Li2TaNbO6 in R-3 by LDA (remark: doubtful: it includes the strain energy of another functional's geometry) → enthalpy of mixing ΔH<sub>mix</sub> from the R-3c end members LiNbO<sub>3</sub> and LiTaO<sub>3</sub> -2.588 meV/atom